DFT results

Formula, Symmetry, Method, Remark, ω_max(Γ) [1/cm]
NaScO2, I-42d, PET-OMat-S (machine-learned potential), without LO-TO splitting, 660